non-crystalline SiO2 having 1.4 free OH groups per nm² of surface, one impact of a neutral 5 eV F atom, incident along the normal, on a line that passes 0.34 Å from O 0.6 Å below the top and 1.46 Å from Si 1.2 Å below the top, slab at 0 K by RPBE on r²SCAN geometries (remark: not checked against measurements; one trajectory, not a mean; a learned potential made the glass) → ΔE_final of the relaxed F-holding slab and everything that left it, at rest, relative to the untouched slab plus free F -2.18 eV
F-bearing amorphous Al2O3, rearranged, one impact of a neutral 15 eV Ar atom, incident along the normal, aimed at a point 0.1 Å from the highest Al atom, on a line that passes 0.84 Å from F 1.3 Å above the top and 0.10 Å from Al at the top, slab at 0 K by r²SCAN+rVV10 on r²SCAN geometries (remark: not checked against measurements; one trajectory, not a mean; a learned potential made the glass) → net energy change of the relaxed slab plus any departed species at rest, relative to the pristine slab and the free projectile 1.34 eV